First-principles data

Mg2RuSi2 [C2/m] | r2SCAN | r2SCAN square-wire resistivity ρ (w = 8 nm, T = 300 K, any SOC correction included) 38.0 μΩ cm | τ_Drude (300 K, r2SCAN, SOC-corrected where applicable) 12.1 fs | phonon-limited electrical resistivity at 77 K from the Ziman formula 3.63 μΩ cm | unscreened plasma frequency (r2SCAN, spin-orbit corrected where applicable) 3.64 eV | d ln ρe-ph/dT at T = 300 K (r2SCAN, SOC-corrected where applicable) 0.389 % per K | resistivity anisotropy ρ_max/ρ_min (r2SCAN, with any spin-orbit correction) 1.78
Ba3Lu2O6 [I4/mmm] | HSE06 | V/N 18.0 Å^3/atom
Cd2Pd3O8 [C2/m] | r2SCAN+U | κL along a at 300 K (BTE, r2SCAN+U) 9.35 W m⁻¹ K⁻¹ | lattice thermal conductivity along the b axis at 300 K (BTE, r2SCAN+U) 14.15 W m⁻¹ K⁻¹ | c-axis lattice thermal conductivity at 300 K from the Boltzmann transport equation with r2SCAN+U 14.09 W m⁻¹ K⁻¹ | largest eigenvalue of κ_lat (r2SCAN+U, phonon BTE, T = 300 K) 14.15 W m⁻¹ K⁻¹ | phonon mean free path at 50% cumulative lattice thermal conductivity at 300 K (BTE, r2SCAN+U) 73.9 nm | average κL at 300 K without isotope scattering (r2SCAN+U, phonon BTE) 12.48 W m⁻¹ K⁻¹
CsMnSe3Sm [Cmcm] | Boltzmann equation in r2SCAN+rVV10 | proportion of κL due to wave-like phonon tunnelling at 300 K (Boltzmann equation, r2SCAN) 5.22 % | mean ratio of phonon line width to phonon frequency at 300 K (DFT-BTE, r2SCAN) 1.92 %